DFT results

crystal  space group  system  functional  distance from Bi to O (the 2 nearest O) [Å]  stretching force constant between Bi and O (the 2 nearest O) [eV/Å²]  distance from Bi to O (the 3rd to 4th nearest O) [Å]  stretching force constant between Bi and O (the 3rd to 4th nearest O) [eV/Å²]  distance from Bi to O (the 5th to 6th nearest O) [Å]  stretching force constant between Bi and O (the 5th to 6th nearest O) [eV/Å²]
bixbyite In2O3  Ia-3  Bi on In's site, C2-symmetric In site, charge +2  GGA-PBEsol  2.11  9.5  2.15  7.6  2.18  6.3